[r2SCAN] orthorhombic Cu₂Ge₂SSe₃ [Cmmm], in the Sn₂Ge₂SSe₃ lattice: DOS near EF (about ±0.2 eV) = 0.778 states/eV per atom
[HSE12s+SOC] IrNiCu2 [C2/m]: DOS near EF (about ±0.2 eV) = 0.336 states/eV per atom, average vF = 5.513 10⁵ m/s
[WC] La2Al2Pb3Ge [P3m1], -1.6% uniaxial strain along [11-20]: DOS near EF (about ±0.2 eV) = 0.533 states/eV per atom
[LDA] tetragonal BaLaN₅Ti₂ [P4/mmm]: DOS near EF (about ±0.2 eV) = 0.621 states/eV per atom
[rev-vdW-DF2] monoclinic HfPd₂Se₆ [C2/m], (010) in-plane biaxial strain of -1%: DOS near EF (about ±0.2 eV) = 0.140 states/eV per atom
[HSE03] Hf2WCo3AlGe2 [Pm], on the lattice of Ti2WCo3AlGe2: DOS near EF (about ±0.2 eV) = 0.274 states/eV per atom
[r2SCAN+rVV10] ThSi2-type yttrium disilicide, (110) in-plane biaxial strain of +0.5%: DOS near EF (about ±0.2 eV) = 0.402 states/eV per atom
[EV93] hexagonal Ir₃Mo [P6₃/mmc], (0001) in-plane biaxial strain of -1% (remark: doubtful: the average over energy may be far from the value at the Fermi level itself, and can even change the other way): DOS near EF (about ±0.2 eV) = 0.596 states/eV per atom
[PBEsol] MnFe2CoNi2 [Pmmm], on the lattice of MnFe2PtNi2 (remark: doubtful): DOS near EF (about ±0.2 eV) = 1.181 states/eV per atom
[SCAN+rVV10] hexagonal Co₃Ni [P6₃/mmc] (remark: doubtful: the average over energy may be far from the value at the Fermi level itself, and can even change the other way): DOS near EF (about ±0.2 eV) = 0.534 states/eV per atom
[mBEEF] Sc2AsSb [R-3m], +1.5% biaxial strain in the (10-10) plane, other dimensions held: DOS near EF (about ±0.2 eV) = 0.152 states/eV per atom, average vF = 6.358 10⁵ m/s
[r2SCAN] orthorhombic CdGaMgTi [Pmmm], -1.5% biaxial strain in (010), no Poisson relaxation: DOS near EF (about ±0.2 eV) = 0.443 states/eV per atom, average vF = 4.541 10⁵ m/s, strain energy = 6.064 meV per atom, mean in-plane stress σ∥ (positive = tensile) = -3.406 GPa
[r2SCAN+rVV10] trigonal NbPtS₃Se [P3m1]: DOS near EF (about ±0.2 eV) = 0.382 states/eV per atom
[PBEsol] tetragonal Ge₂NiRuSr [I-4m2], (100) in-plane biaxial strain of -1.6%: DOS near EF (about ±0.2 eV) = 0.395 states/eV per atom, strain energy = 4.712 meV per atom, mean in-plane stress σ∥ (positive = tensile) = -2.577 GPa
[PBEsol+SOC] tetragonal GeMn₄SiTa₂ [P4/mmm], in the V₂Mn₄GeSi lattice: DOS near EF (about ±0.2 eV) = 0.830 states/eV per atom
[r2SCAN+SOC] tetragonal CeORuSb [P4/nmm], in the CeRuAsO lattice: DOS near EF (about ±0.2 eV) = 0.781 states/eV per atom, maximum atom-resolved spin moment = 0.590 μB, largest single-atom μ_orb (magnitude) = 0.264 μB